crystal	space group	case	functional	remark	result	measured
HfTi₅Nb₂N₈	I4/mmm	Fe atom occupying a Ti lattice site (Fe(Ti)) (site 1 of 2), with 10% iron	AM05	-	density of states within about 0.4 eV of the Fermi level 0.449 states/eV per atom; spin polarisation near the Fermi level -4.24 %; net spin moment of the cell 3.35 μB; largest spin moment on one atom 2.942 μB	-
AgHS	Ama2	(110) face, 10.8 Å thick film	PBEsol+D3(BJ)	-	ionization potential 5.32 eV	-
RhPd₅	Cmmm	(010) face, 11.6 Å thick film	HSE06	-	density of states within about 0.2 eV of the Fermi level 0.981 states/eV per atom	-
Ni₂Si₃	P6₃/mmc	neutral Ni vacancy defect (Vac(Ni)), cell size N_atoms = 40	r2SCAN	-	mean outward shift of the defect site's first shell of neighbours -0.040 Å; largest shift of a host atom 0.245 Å	-
Y₃Co₂Ni	P4/mmm	-	HSE12s	-	density of states within about 0.2 eV of the Fermi level 0.451 states/eV per atom; spin polarisation near the Fermi level 24.77 %; largest spin moment on one atom 1.658 μB	-
MgLa₄Cu	P4/mmm	(101) face, 10.6 Å thick film	r2SCAN	-	work function 2.81 eV	-
SrNiS₂O	Cmcm	-	r2SCAN	-	volume 17.1 Å³ per atom	-
YB₄	P4/mbm	(101) face, 3.5 Å thick film	TM	-	work function 4.03 eV	YB4 (phase not stated): work function = 3.45 eV (1890 K, effective work function, approximate, thermionic emission)
Ti₂AlC	R3m	(112̄0) face, 4.5 Å thick film	LDA	doubtful: it includes the strain energy of another functional's geometry	surface energy 2.75 J/m²	-
pyrite-type PbO₂	Pa3̄	Ge atom occupying a Pb lattice site (Ge(Pb)), substitution level 1/16	r2SCAN-L	doubtful: it includes the strain energy of another functional's geometry	substitution energy -1.28 eV	-
YSc₂Hf₃C₃N₃	Cm	-	LDA	doubtful: it includes the strain energy of another functional's geometry	energy of mixing from YSc2Hf3N6 and YSc2Hf3C6 in the C2/m structure -86.00 meV/atom	-
Ba2CuPd5O8	P-4m2	-	MACE-MPA-0 (machine-learned potential)	-	formation energy -1.10 eV per atom	-
Hf₃Ti₂S₄Se₆	Cm	2D sheet, 1 layer thick	vdW-DF	-	calculated band gap 0.26 eV	-
NbAu₂	P6/mmm	-	HSE06	-	density of states within about 0.4 eV of the Fermi level 0.238 states/eV per atom	-
TiSnTaSe6	P3m1	P substituting for Se (site 6 of 6), 1 in 24	rVV10	doubtful	substitution energy 0.68 eV	-
Hf2NbVN4	Cm	(010) surface, 4.7 Å film	r2SCAN	-	work function 3.55 eV	-
AgCdAlTe₃	Cm	(010) face, 11.1 Å thick film	PBEsol	-	ionization potential 5.20 eV	-
PdNiGe	P4/nmm	Mn substituting for Ge, 1 in 8	r2SCAN	-	density of states within about 0.4 eV of the Fermi level 0.255 states/eV per atom; spin polarisation near the Fermi level 4.63 %; net spin moment of the cell 5.041 μB; largest spin moment on one atom 4.110 μB	-
RuAl₅	I4/mcm	neutral Al interstitial (Alᵢ), cell size N_atoms = 24	LDA	-	density of states within about 0.4 eV of the Fermi level 0.406 states/eV per atom	-
RbKNaCuF₆	F4̄3m	-	PBEsol	-	shear modulus (Hill average) 26.74 GPa; Young's modulus (Hill average) 67.38 GPa; highest zone-centre vibration of the computed cell 494.9 cm⁻¹; largest spin moment on one atom 1.094 μB; energy of mixing from K2NaCuF6 and Rb2NaCuF6 in the Fm-3m structure 1.550 meV/atom; Poisson's ratio (Hill average) 0.260	-
SrZnRhSn2	P4/nmm	(100) surface, 9.1 Å film	PBEsol	-	density of states within about 0.2 eV of the Fermi level 0.555 states/eV per atom	-
Ag₂InSe₂S	Cc	-	r2SCAN	-	shortest distance between two atoms 2.462 Å	-
Zr2PdPtIn4	P4/mmm	-	PET-OMat-S (machine-learned potential)	-	energy of mixing from ZrPdIn2 and ZrPtIn2 in the P4/mmm structure -7.687 meV/atom	-
KAgF₃	Pnma	(100) face, 9.2 Å thick film	r2SCAN+rVV10	-	work function 6.35 eV	-